Computed values

crystal & space group & case & theory & remark & result & experiment \\
\hline
beta-silicon nitride & - & Al_Si-O_i pair & PBE0 & the host may rearrange around Al_Si–O_i(-3) & charge-state transition level (−/3−) referenced to the VBM 3.37 eV & - \\
zinc-blende InP & F-43m & Be on In's site next to Be on In's site & r²SCAN & - & binding energy Eb for (Be_In–Be_In)′′ from Be_In′ + Be_In′ (energy cost of separating the pair) -0.38 eV & - \\
diamond cubic silicon & No. 227 & Ga_Si-Ga_Si pair & HSE & shallow levels aren't counted & highest stable charge state q_max 0 e; lower limit of the stable charge-state range -2 e & - \\
breyite (calcium metasilicate) & No. 2 & N_O, site 2i at 0.45 0.69 0.86 & HSE & - & zero-phonon energy for electron capture at a centre of charge 0 4.12 eV; Franck–Condon shift for electron capture at charge 0 1.40 eV; average phonon energy ⟨ħω⟩ for electron trapping at a defect of charge 0 84 meV; Huang–Rhys factor (lower bound) for electron capture in the 0 charge state 16.6; configuration-coordinate crossing-point barrier for electron capture by the 0 charge state 1.32 eV; emission maximum assuming radiative electron capture by a center of charge 0 2.72 eV & - \\
CsNaMoO4·2H2O (010) surface & No. 19 & half a layer of O termination above H, half a layer of O and MoOH & r²SCAN & - & occupied surface-state energy referenced to the valence band top 0.83 eV; isotropic surface stress f (tensile positive) -0.2 N/m & - \\
Ag2MgGeO4 & I-4 & (100) surface, ending in O over O and Ag2MgGe, from the bulk band edges & HSE & - & electron affinity (EA) 5.57 eV & - \\
cubic Laves phase GdIr2 & - & - & r²SCAN & - & total magnetic moment per atom 2.35 μB per atom & saturation moment per atom = 2.3 μB (MgCu2 type, 0 K) \\
silver magnesium indium selenide AgMg2InSe4 & No. 8 & (110) slab, Ag termination above Se, from the bulk band edges & r2SCAN+rVV10 & - & electron affinity (EA) 4.70 eV & - \\
strontium aluminum fluoride & No. 14 & H_i, in the growth that favours it most & r2SCAN with HSE06 band edges & - & defect formation energy ΔHD,q (q = +1, EF = EV) -3.56 eV; defect formation energy ΔHD,q (q = -1, EF = EV) 9.38 eV & - \\
Ba3Al(BO3)3 & No. 148 & Be_B, in the growth that favours it most & r2SCAN with HSE06 band edges & - & defect formation energy ΔHD,q (q = +1, EF = EV) 1.00 eV; defect formation energy ΔHD,q (q = 0, EF = EV) 2.22 eV; defect formation energy ΔHD,q (q = -1, EF = EV) 3.63 eV & - \\
lanthanum gold germanide La4Au3Ge & No. 25 & (001) slab, La termination above Au and Au & r²SCAN & - & WF 2.69 eV & - \\
NiAs-type CuSn (0001) surface & No. 194 & half a layer of Cu termination above Sn & r²SCAN & - & surface energy 1.12 J/m² & - \\